Computed values

r2SCAN predicts that the (001) orthorhombic Ti5WRu6 surface (#71) (slab thickness = 6.5 Å) has a WF of 4.56 eV.

SevenNet-0 (machine-learned potential) gives the (100) monoclinic TlNbOF4 surface (#5) (slab thickness = 9.3 Å) an E_surf of 0.12 J/m².

rVV10 predicts that a free-standing 2D crystal of monoclinic Bi2Sb2S3Te3 (#6) (thickness of 2 layers) has a CBM effective mass of 0.12 m_0.

MS-PBEl predicts that the (110) surface of TaNbCrRu (P4mm) (8.7 Å film) (remark: doubtful: the cells may be in different spin or electronic states, so their differences needn't come from the stated change) has an average DOS within approximately ±0.2 eV of the Fermi level of 0.923 states/eV per atom.

HSE06 predicts that a neutral Mo antisite on the Ti site (MoTi) in tetragonal TiMoSn (#139) (30-atom cell, chemical potentials of the pure elements) (remark: doubtful: it includes the strain energy of another functional's geometry) has a formation enthalpy of 0.90 eV.

HSE06 gives the (11-20) rhombohedral Mg2STe surface (#160) (slab thickness = 8.5 Å) an E_surf of 0.33 J/m².

HSE06 gives Rh substituting for Ge (RhGe) in pyrite-type GeN2 (1 of 16 replaced) a calculated largest energy gap near the Fermi level of 2.923 eV, a calculated energy of the lowest unoccupied state relative to the highest occupied state of 0.345 eV, a net magnetic moment of the simulation cell (spin only) of 1 μB and a highest spin moment of any atom of 0.382 μB.

r2SCAN+SOC gives a neutral La-site vacancy (VLa) (next to 4 S, 1 Se and 4 Te) in a sheet of La2SeSTe4 (32-atom simulation cell) (remark: doubtful) a WF of 5.29 eV.

HSE06 predicts that MoFe2Pt3 (P4/mmm) (remark: doubtful: it includes the strain energy of another functional's geometry) has a ΔE_f of -0.44 eV atom⁻¹.

r2SCAN+D3(BJ) gives neutral O at an interstitial site (O_i) in tetragonal Mg8In (#139) (27-atom simulation cell, Mg-rich chemical potentials) a formation enthalpy of -4.34 eV.

r2SCAN gives the (001) monoclinic Ti8AlSb2 surface (#12) (slab thickness = 12.7 Å) a WF of 3.73 eV.

PBEsol predicts that Bi substituting for Te (BiTe) in monoclinic Ag2TeS2Se (#9) (1 of 8 replaced) (remark: doubtful: it relaxed to a cell whose proportions differ from the given one's by over 8%) has a substitution energy E_sub of -0.79 eV.